First-principles data

TaW8Mo3 [C2/m, no. 12], neutral tungsten on the molybdenum site (next to 1 Mo and 7 W), supercell of 36 atoms; HSE06; density of states within about 0.4 eV of the Fermi level: 0.347 states/eV per atom
K4W2OCl10 [Fmmm]; HSE06 (remark: doubtful: the cells may differ in a second way, such as a distortion that only some of them made, so their differences needn't come from the stated change); density of states within about 0.4 eV of the Fermi level: 0.274 states/eV per atom
Ta2MoCo9 [P-3m1, no. 164]; LDA; density of states within about 0.4 eV of the Fermi level: 1.025 states/eV per atom
MoNi2Si3 [Pmc21, no. 26], iron-for-molybdenum substitution, 1 out of 4; PBEsol+SOC; density of states within about 0.4 eV of the Fermi level: 0.329 states/eV per atom; net spin moment of the cell: 1.311 μB; largest spin moment on one atom: 1.110 μB; largest orbital moment on one atom, in size: 0.023 μB
Nb2Si3C5 [P3m1, no. 156]; r2SCAN+rVV10; density of states within about 0.4 eV of the Fermi level: 0.327 states/eV per atom
Zr2InAl [P4/mmm, no. 123]; PBEsol; density of states within about 0.4 eV of the Fermi level: 0.652 states/eV per atom
Sr2Pd3AlSi4 [C222, no. 21]; HISS; density of states within about 0.4 eV of the Fermi level: 0.290 states/eV per atom
HfV3O8 [Pmmm, no. 47], indium-for-vanadium substitution (site 1 of 3), 1 out of 9; r2SCAN+rVV10; density of states within about 0.4 eV of the Fermi level: 0.295 states/eV per atom; spin polarisation near the Fermi level: 98.50 %; net spin moment of the cell: 7 μB; largest spin moment on one atom: 0.995 μB
MgCuO2 [Cmme, no. 67], neutral magnesium monovacancy, supercell of 32 atoms; LDA; density of states within about 0.4 eV of the Fermi level: 0.248 states/eV per atom
La2Ag3CuAl4 [P-4m2, no. 115], gallium-for-aluminum substitution (site 2 of 3), x_Ga = 25%; optB88-vdW; density of states within about 0.4 eV of the Fermi level: 0.642 states/eV per atom
Rh6In3B2Sn2 [P-62m, no. 189], neutral indium on the tin site, supercell of 26 atoms; HSE06; density of states within about 0.4 eV of the Fermi level: 0.292 states/eV per atom
Ti2AlN MAX phase, gallium-for-aluminum substitution, 1 out of 8; HISS; density of states within about 0.4 eV of the Fermi level: 0.322 states/eV per atom
ZrTiIr2Co2Zn2 [P-4m2, no. 115], tantalum-for-titanium substitution, 1 out of 4; PBEsol (remark: doubtful: the average over energy may be far from the value at the Fermi level itself, and can even change the other way); density of states within about 0.4 eV of the Fermi level: 0.450 states/eV per atom
B1 uranium monoarsenide, neutral native uranium interstitial, supercell of 32 atoms; PBEsol; density of states within about 0.4 eV of the Fermi level: 2.712 states/eV per atom; spin polarisation near the Fermi level: 57.50 %; net spin moment of the cell: 28.84 μB; largest spin moment on one atom: 1.866 μB
W2Ir3Zn [P4/mmm, no. 123], cadmium-for-zinc substitution, 1 out of 4; MS-PBEl; density of states within about 0.4 eV of the Fermi level: 0.487 states/eV per atom
TaSn2 [I4/mcm]; LDA; density of states within about 0.4 eV of the Fermi level: 0.582 states/eV per atom